Simulation summary

Formula & Space group & Theory & Result \\
\hline
monoclinic Fe(VO)2(PO4)2 & P2_1/c & r2SCAN+U & elastic tensor component C46 -1.4 GPa \\
tetragonal CrCu3Au12 & P4/mmm & DFT-r2SCAN & enthalpy of formation -0.03 eV atom⁻¹ \\
tetragonal Tl4CrI6 & P4/mnc & r2SCAN+U+rVV10 & μ_Cr 3.72 μ_B \\
Hg5Re2O10 & P21/c & r2SCAN+rVV10 & Hg 5d orbital occupancy per atom 9.9; normalized first moment of the occupied Hg 5d projected density of states about the VBM -5.02 eV; Re 5d orbital occupancy per atom 3.9; normalized first moment of the occupied Re 5d projected density of states about the VBM -5.46 eV; O 2p orbital occupancy per atom 4.8; normalized first moment of the occupied O 2p projected density of states about the VBM -3.16 eV \\